First-principles data

Q: What does DFT-r2SCAN give for AgZn(SO4)2 [C2/m]?
A: The me* is 3.80 m_e.